Simulation summary

crystal	system	method	remark	quadrupole coupling C_Q of ¹⁷O [MHz]
am-InGaZnO₄	O atom (bonded to 1 In, 1 Ga and 2 Zn; 3.90 Å from the defect) at an O vacancy (charge 0; the missing O was bonded to 2 In, 1 Ga and 1 Zn; nearest metals In at 2.0 Å, In at 2.1 Å, Ga at 2.4 Å, Zn at 2.4 Å and In at 3.2 Å)	HSE06 on r²SCAN geometries	such values missed their lab check; a learned potential made the glass	-1.46